First-principles data

Compound, Space group, Theory, Volume [Å³/atom]
CoAgSe2, "I-42d, #122", LDA, 20.2
Ca8N2Bi2TeSe, Amm2, BEEF-vdW, 26.8